Computed values

According to r²SCAN, interstitial N next to interstitial N in wurtzite GaN in P63mc (charge +1, C1 symmetry, local vibrational mode: the 3rd highest of 7, shared by the defect's N and N) has a share of the mode's kinetic energy (on one of the defect's two N) of 0.46, a share of the mode's kinetic energy (on an N 1.40 Å from the defect's N, the higher in share of 2 such) of 0.38, a share of the mode's kinetic energy (on the other of the defect's two N) of 0.12, a share of the mode's kinetic energy (on an N 1.40 Å from the defect's N, the lower in share of 2 such) of 0.03 and an angle of the motion from the c axis (for one of the defect's two N) of 64 degrees.
According to ωB97M-V/SMD//B3LYP-D4, TS2 for aqueous cleavage of the Si-Si bond of Si(SiH₃)₂(OH)-SiH₃ (silicon cluster model) by OH⁻ (6 further explicit waters, etchant at 1 mol/L, associative path; at this point: Si-Si breaks) has a Si-Si Wiberg bond order (bond to the leaving group) of 0.09, an intrinsic atomic orbital charge on the central Si of 1.02 e and an intrinsic atomic orbital charge on the leaving Si of -0.28 e.
At the r2SCAN on HSE06 geometries level, the complex formed by Ga at the Hf position and Al at the Hf position in hafnium zirconate in Pc (polar orthorhombic phase, Hf and Zr in alternate (001) planes, charge -1, spin 1/2, about C1 symmetry, nucleus: Ga with 4 O at 1.90 to 1.96 Å, part of the defect, 2.76 Å from the atom with the most spin) (remark: this charge is never the stable one; the isotropic part lacks core polarization; in a test radical the isotropic part was over 25% off the all-electron value) shows an isotropic ⁶⁹Ga hyperfine coupling a of -14.9 MHz and an axial ⁶⁹Ga hyperfine coupling b (A∥ = a + 2b) of 0.39 MHz.
According to HSE06 ΔSCF on r2SCAN geometries, the complex formed by Zr at the Y position and Al at the Y position in cubic yttrium sesquioxide in Ia-3 (charge +1, on the Y site with 6 O at 2.28 Å and the Y site with 6 O at 2.25 to 2.33 Å, atom: Al with 4 O at 1.81 to 1.91 Å, part of the defect) (remark: such values missed their lab check, which had only other elements) has a core-level Al 2p binding-energy shift (relative to Al on Y's site at charge 0) of 0.43 eV.
At the r²SCAN level, an O atom (bonded to 2 In and 2 Ga; 3.32 Å from the defect) at interstitial H (charge -1; as H on metal; nearest metals In at 1.9 Å, In at 2.3 Å, Ga at 3.0 Å, Ga at 3.1 Å and In at 3.2 Å) in non-crystalline In-Ga oxide of metal composition In:Ga = 2:1 (remark: not checked against measurements; a learned potential made the glass; usually not the lowest form at this charge; without the cell's charged background, about 0.2 eV higher per unit of positive charge; with the core hole its sign may differ) shows an initial-state O 1s binding-energy shift (relative to its element's mean in the defect-free film) of 0.81 eV and an initial-state O 1s binding-energy shift (relative to the same atom without the defect) of -0.06 eV.
According to r²SCAN, an O atom (of a hydroxyl; neighbours Zn at 1.94 Å (which has 4 O), Zn at 2.02 Å (4 O), Zn at 2.12 Å (4 O); H at 0.975 Å; 0.97 Å from the defect) at an O vacancy holding two H (charge +2; as one H on metal and a hydroxyl; the missing O was bonded to 1 Ga and 3 Zn; nearest metals Ga at 1.7 Å, Zn at 2.1 Å, Zn at 2.1 Å, Zn at 2.3 Å and Zn at 3.4 Å) in amorphous Ga-Zn oxide (Ga:Zn = 1:5) (remark: not checked against measurements; a learned potential made the glass; without the cell's charged background, about 0.2 eV higher per unit of positive charge; with the core hole its sign may differ) has an initial-state O 1s binding-energy shift (relative to its element's mean in the defect-free film) of 1.01 eV and an initial-state O 1s binding-energy shift (relative to the same atom without the defect) of 1.45 eV.
At the r2SCAN+rVV10 level, a bilayer of GaSe-type GaInSe2 (Se-Ga-In-Se from the bottom) on GaSe-type GaInSe2 (Se-In-Ga-Se from the bottom) with its upper layer shifted 5/6 of the cell's long diagonal from AbbA AccA stacking (sites lettered from the bottom, anions in capitals, AbbA BaaB is at 1/3) (remark: not checked against measurements) shows an energy relative to AbbA BaaB stacking of 49.43 meV per unit cell and an interlayer spacing between the facing atomic planes of 3.654 Å.
At the r2SCAN+rVV10//rev-vdW-DF2 level, MeCpH(ads) → MeCp(ads) + H(ads) on Rh(100) (MeCpH: 1-methylcyclopentadiene) (remark: the same calculation in rev-vdW-DF2 missed its lab check) shows an activation barrier from the adsorbed reactant of 0.17 eV and an energy of the transition state relative to the gas-phase reactant of -2.92 eV.